First-principles data

cubic SiC (3C, F-43m) doped with 7.6×10²⁰ cm⁻³ Mg (1.56% of the C sites), periodic array of neutral dopants, at the undoped r2SCAN lattice, site symmetry 3m, no spin-orbit coupling
functional: LAK on r2SCAN geometries
remark: not checked against measurements; another form is close in energy, and other methods may prefer it
band velocity relative to the undoped band's (corrected for the array's band folding, valence band, at the level that one hole per dopant would reach): 0.90
spectral weight kept by the unfolded band (valence band, at the level that one hole per dopant would reach): 83 %
share of the band on Mg (valence band, at the level that one hole per dopant would reach): 0.1 %
share of the band on the replaced atom before doping (valence band, at the level that one hole per dopant would reach): 1.1 %